Computed values

[PET-OMAD-S (machine-learned potential)] ZrNbCN (P4mm, #99), superlattice with 2/2 periodicity: bulk modulus = 248 GPa
[Stillinger-Weber (force field)] Zn₄Se₂TeS (Pm, #6), superlattice with 1/1 periodicity: bulk modulus = 79 GPa
[MACE-MPA-0 (machine-learned potential)] AgAuCu₂Sn₂ (I4mm, #107), superlattice with 1/1 periodicity: bulk modulus = 72 GPa
[EAM (force field)] Co₂Pt₂CuNi (Pmm2, #25), superlattice with 1/1 periodicity: bulk modulus = 196 GPa
[MACE-MPA-0 (machine-learned potential)] LaYSc₂O₆ (P6̄m2, #187), superlattice with 2/2 periodicity: bulk modulus = 141 GPa
[SevenNet-0+D3(BJ) (machine-learned potential)] GaBP₂O₈ (P4̄, #81), superlattice with 1/1 periodicity: bulk modulus = 42 GPa
[PET-OMAD-S (machine-learned potential)] Pd2GeSi (Pmc21): bulk modulus = 147 GPa
[PBE+D3(BJ)] Mo2S2TeSe (R3m), 1 + 1 superlattice: bulk modulus = 60 GPa